Computed values

r2SCAN, of the electrons alone, at long wavelengths gives monoclinic ZrSnO4 in P2/c a n_max − n_min of 0.070 and a refractive index of 2.094.
r2SCANh predicts that hexagonal BaGa2O4 in P63 has a static dielectric constant ε_0 of 10.4.
r2SCAN with the coupling to phonons gives tetragonal Y4CdIn3 in P4/mmm a Sommerfeld coefficient γ (r2SCAN, SOC-corrected where applicable) of 12.17 mJ/(mol K²).
r2SCAN meta-GGA gives the (11-1) monoclinic La5AlSi2O13 surface in Pm a specific surface energy of 1.18 J/m2.
r2SCAN+rVV10 gives tetragonal SnO (remark: with spin-orbit coupling) an E_hull (compound itself excluded from the hull) of 45 meV/atom.
r2SCAN meta-GGA gives tetragonal CuHgSe2 in I-42d a ρ of 7.22 g/cm³, an E_hull (compound itself excluded from the hull) of 34 meV/atom, a cohesive energy per atom of 2.55 eV/atom and a density of states at the Fermi energy of 0.69 per eV per atom.
r2SCAN meta-GGA predicts that orthorhombic PbTi2O5 in Pmmn has a lattice thermal conductivity along the most conductive direction at 300 K (BTE, r2SCAN) of 3.97 W/mK.
rev-vdW-DF2 predicts that hexagonal Re2N in P63/mmc has a ρ of 18.61 g/cm³ and a density of states at the Fermi energy of 0.38 per eV per atom.
r2SCAN meta-GGA predicts that SrGe2 in P-3m1 has a formation enthalpy of -0.58 eV/atom.
HSE06 hybrid DFT gives BaCdSbF in P4/nmm a calculated E_gap of 0.89 eV.
Boltzmann equation in r2SCAN+rVV10 gives monoclinic Cu2HgSiTe2Se2 in C2 a proportion of κ_lat due to interband phonon tunnelling at 300 K (r2SCAN with vdW interactions) of 5.69 %, a max/min LTC anisotropy at 300 K (DFT-r2SCAN + BTE) of 1.47, a r2SCAN BTE phonon thermal conductivity κ_ph in the direction of poorest heat conduction at 300 K of 1.18 W/mK, a r2SCAN+vdW average phonon linewidth-to-frequency ratio at 300 K of 3.2 % and a BTE-calculated mean phonon thermal conductivity κ_ph at 300 K using the r²SCAN functional of 1.53 W/mK.
r2SCAN+rVV10 predicts that tetragonal ReAlGe in I4mm has a net magnetic moment μ of 0.00 μB per atom.